Q: What does r2SCAN meta-GGA give for Pd2CdZn (I4/mmm)?
A: The resistivity ρ at 300 K is 3.7 μΩ-cm.

Task: estimate the r2SCAN meta-GGA result for tetragonal Zr2InH2 (#139).
Answer: resistivity ρ at 300 K 49.3 μΩ-cm

Task: estimate the DFT (PBEsol) result for B1 tantalum carbide.
Answer: resistivity ρ at 300 K 14.8 μΩ-cm
In the lab, it shows a resistivity of 30 μΩ cm (NaCl type).

Task: estimate the DFT (PBEsol) result for orthorhombic ScIrGe (#62).
Answer: resistivity ρ at 300 K 86.8 μΩ-cm

Task: estimate the DFT (PBEsol) result for C15 TaV2 (Fd-3m).
Answer: resistivity ρ at 300 K 80.2 μΩ-cm

Task: estimate the r2SCAN meta-GGA result for cubic LaRh3C (#221).
Answer: resistivity ρ at 300 K 31.1 μΩ-cm

Q: What does DFT (PBEsol) give for trigonal ScTa2C3 (#164)?
A: The resistivity ρ at 300 K is 20.4 μΩ-cm.

Task: estimate the r2SCAN meta-GGA result for rhombohedral LaNiAl4Ge2 (#166).
Answer: resistivity ρ at 300 K 20.5 μΩ-cm

Q: What does r2SCAN meta-GGA give for alpha-ThSi2-type lanthanum disilicide?
A: The resistivity ρ at 300 K is 22.6 μΩ-cm.
Experiment gives it a resistivity of 273 μΩ cm (tetragonal, ThSi2 type).

Task: estimate the DFT (PBEsol) result for CaCd3 (Pm-3m).
Answer: resistivity ρ at 300 K 15.9 μΩ-cm

Q: What does r2SCAN meta-GGA give for SrPdH (P4/mmm)?
A: The resistivity ρ at 300 K is 11.0 μΩ-cm.

Q: What does DFT (PBEsol) give for cubic Mg2IrPt (#225)?
A: The resistivity ρ at 300 K is 3.1 μΩ-cm.